Simulation summary

At the one-shot HSE06 on r²SCAN+rVV10 orbitals and geometries level, a free-standing rock-salt (Fm-3m) AlN(110) slab with 10 cation layers (2 adsorbed HF per face in a 2×2 cell (46 Å²)) (remark: this method missed its lab check; sensitive to the arrangement of H; the k-mesh can miss a band edge) shows a bulk-referenced ionization potential (average of the two surfaces) of 5.81 eV.

According to harmonic transition-state theory on rev-vdW-DF2, the surface reaction CH₃CH₂I_ads → CH₂CH₂I_ads + H_ads on Ir(111) with 7.8 × 10¹⁴ cm⁻² of preadsorbed Cl (1.03 nm² of surface per periodic cell) (remark: this method missed its lab check on clean surfaces' barriers; the barrier may be too high, as the path starts above the reactants' lowest state; the layer rearranges into a higher form than its reference, and a lower one may exist; the search may have missed a lower arrangement of the layer) has a log10 k_f(200 °C) in s⁻¹ of 0.0, a log10 k_f(300 °C) in s⁻¹ of 2.1, a log10 k_f(400 °C) in s⁻¹ of 3.7, a common logarithm of the rate constant of the back reaction in s⁻¹ per site, at 300 °C and unit coverages of 11.0 and a log10 of the reactive uptake coefficient at 300 °C, excluding site blocking by the layer of -11.1.

According to HSE06 on r²SCAN geometries, an excess Ta atom in non-crystalline SiO₂ (+3 charge state, Fermi level at the middle of the gap, averaged over supercells using the most stable site in each) (remark: not checked against measurements; a learned potential made the glass) has an E_sol (ref. free Ta atom) of -1.86 eV.

At the harmonic transition-state theory on rev-vdW-DF2 level, the reaction CH3NH2* → CH3NH* + H* on Al-terminated NiAl(100) (remark: this method missed its lab check on barriers) shows a log10 k_f(200 °C) in s⁻¹ of 6.4, a log10 k_f(300 °C) in s⁻¹ of 7.6, a log10 k_f(400 °C) in s⁻¹ of 8.5, a common logarithm of the rate constant of the back reaction in s⁻¹ per site, at 300 °C and unit coverages of -1.0 and a log₁₀ of the surface reaction probability per collision from the gas phase at 300 °C of 0.0.

At the r²SCAN+rVV10 level, the band of the antisymmetric Si-N stretch of NH bonded to two Si (one mode per cell) at the reacting site after the step N-H* + MoCl5 → N-MoCl4* + HCl on β-Si₃N₄(0001) with surface densities of 6.0 nm⁻² for NH₂ and 6.0 nm⁻² for NH (cell covering 1.5 square nanometres) (remark: not checked against measurements; other bonds also changed, which the equation doesn't show; the product may have lower forms; less sure, as it couples to atoms that were held) shows an infrared band strength per cell for out-of-plane polarisation of 1.7 km/mol.

At the HSE06-D3(BJ)//r²SCAN+rVV10 level, the reaction TiCl4 → TiCl3* + Cl* (dissociative adsorption) on bare monoclinic HfO2(-111) (1.31 nm² cell) (remark: not checked against measurements) shows an initial-state adsorption energy ΔE_ads (negative if energetically favourable) of -3.39 eV, a reaction energy relative to the separated reactants of -3.31 eV and a ΔE_r (separated reactants → product) at the best site found of -3.36 eV.

At the LAK with a full core hole on r²SCAN geometries level, an O atom (neighbours Ga at 1.86 Å (which has 4 O), Ga at 1.87 Å (4 O), Ga at 1.89 Å (5 O)) in amorphous Ga-Zn-O with Ga:Zn = 2:1 (no defects, quench #5, broadening = 1 eV, energy calibrated to expt. ZnO peak) (remark: not checked against measurements; a learned potential made the glass) shows an O K-edge XAS peak cross-section (1st of 2 peaks) of 1.01 Mb and an O K-edge XANES peak height (absolute cross section, 2nd of 2 peaks) of 1.05 Mb.

At the HSE06 on r²SCAN geometries level, AlP (F-43m) with S on 3.12% of the P sites (7.6×10²⁰ cm⁻³) (periodic array of neutral dopants, at the undoped r2SCAN lattice, no spin-orbit coupling) (remark: not checked against measurements) shows a rigid-band E_F − E_CBM of the pure host at equal electron concentration of 0.363 eV and an electronic density of states at E_F from the undoped band structure, rigidly filled with the same number of conduction electrons of 3.6e+21 per eV per cm³.